{"compound": "hydroxyl-covered monoclinic HfO2(-111) with OH densities of 2.3 nm⁻² (terminal) and 2.3 nm⁻² (bridging)", "system": "Cu atom (in C5H12CuSi; bonded to 2 C, and to 2 O of the surface) of the adsorbed product of the step O-H* + Cu(hfac)(vtms) → O-Cu(vtms)* + Hhfac (vtms = vinyltrimethylsilane), surface coverage 0.76 nm⁻²", "method": "r2SCAN+rVV10", "remark": "the product may have lower forms", "bond distance R(Cu–C) [Å]": 1.96, "shortest Cu–O bond length to the surface [Å]": 1.90, "maximum Cu–O bond distance to the substrate [Å]": 1.96, "height above the topmost non-hydrogen atom of the adsorbate-free surface [Å]": 0.8}